{"formula": "triclinic C₁₂H₁₇N₃O₃", "sg": "P-1", "xc": "r2SCAN+rVV10", "shortest H–N bond length [Å]": 1.02, "shortest C–H bond length [Å]": 1.08, "shortest C–O bond length [Å]": 1.23, "shortest O–N bond length [Å]": 1.24, "shortest C–N bond length [Å]": 1.35}
{"formula": "triclinic C₁₀H₅ClF₂N₂OS", "sg": "P-1", "xc": "r2SCAN+rVV10", "shortest H–N bond length [Å]": 1.04, "shortest C–H bond length [Å]": 1.08, "shortest C–O bond length [Å]": 1.23, "shortest C–N bond length [Å]": 1.31, "shortest C–F bond length [Å]": 1.34, "minimum C–C interatomic distance [Å]": 1.36}